DFT results

At the r2SCAN+rVV10 level, La3AlO6 in Cmc21 shows a static dielectric constant of 16.5.